Computed values

Formula & Space group & Functional & ⟨ε_2^inter⟩ (800–2500 nm) \\
\hline
Mn3GeC & I4/mcm & DFT-r2SCAN & 37 \\
Th₂Ru₂Tl & Cmmm & DFT-r2SCAN & 33 \\
La₃Ru₄P₄ & Immm & DFT-r2SCAN & 30 \\
MoPd₂Pt₃ & Cmmm & DFT-r2SCAN & 69 \\
Pd5Pt6Cu & Immm & DFT-r2SCAN & 63 \\
LaYGeSe & R3m & r2SCAN+rVV10 & 14 \\
TaCoAl5 & P4/mmm & DFT-r2SCAN & 24 \\
BaGeP & Pmma & r2SCAN+rVV10 & 6.6 \\